When In1 Pd3 (Fmmm) is calculated with HSE03, the calculated electronic band gap is 0.00 eV.
We ran r2SCAN on Pb on the Al site (site 4 of 4) in Al9 Hf2 Sc1 (P4/mmm) (1 out of 36) and found that its cell length a is 4.089 Å, its lattice parameter c is 12.26 Å, its average nearest-neighbor distance at the 12-coordinate dopant site is 2.977 Å and its relative change in volume per atom is 1.493 %.
When a (110) slab of ordered SnS₀.₂Se₀.₈ (C2/m) (t_film = 7.9 Å) is calculated with PBEsol, the ionization energy is 4.46 eV.
When a (100) slab of Ag3 Ba1 In1 (I4mm) (t_film = 7.5 Å) is calculated with PBEsol, the surface energy γ is 0.72 J/m2.
When Zn substituting for Ir in A15 V3Ir (Pm-3n) (1 in 8) is calculated with PBEsol, the substitution energy E_sub is 2.03 eV.
We ran PBEsol on a neutral P-on-Ga antisite defect (site 3 of 7) in ordered Ga₀.₈₇₅Al₀.₁₂₅P₀.₈₇₅As₀.₁₂₅ (Cm) (32-atom simulation cell, with respect to the elemental phases) (remark: doubtful) and found that its formation energy E_f is 2.43 eV.
When a (001) slab of Ag2 Ba1 Ge1 S4 (I222) (t_film = 8.0 Å) is calculated with HSE12, the calculated electronic band gap is 3.15 eV. In experiments on bulk Ag2 Ba1 Ge1 S4 (tetragonal, I-42m), the band gap is 2.12 eV.
We ran r2SCAN on Pt on the Cu site in Au1 Cu1 Si2 Y2 (P6̄m2) (1 out of 4) and found that its density of states within about 0.4 eV of the Fermi energy is 0.367 states/eV per atom.
When a neutral vacancy on the Ta sublattice in M-europium orthotantalate (24-atom supercell) is calculated with PBEsol, the density of states within about 0.4 eV of the Fermi energy is 0.862 states/eV per atom, the spin polarization P close to the Fermi level is 96.67 %, the net spin magnetization integrated over the cell is 19 Bohr magnetons and the highest spin magnetic moment among all atomic sites is 5.859 Bohr magnetons.
When a neutral vacancy on the Mo sublattice (site 2 of 2) in Ir5 Mg1 Mo4 (P4/mmm) (40-atom simulation cell, with respect to the elemental phases) is calculated with r2SCAN, the formation energy E_f is 3.08 eV.
We ran BEEF-vdW on a (101̄1) slab of Ga1 In2 Sr4 (R3̄m) (t_film = 9.5 Å) (remark: doubtful: it includes the strain energy of another functional's geometry) and found that its surface energy γ is 0.60 J/m2.
When a (112̄0) slab of Bi1 In1 N2 Sc4 (P6̄m2) (t_film = 4.9 Å) is calculated with r2SCAN+SOC, the electron work function is 3.51 eV.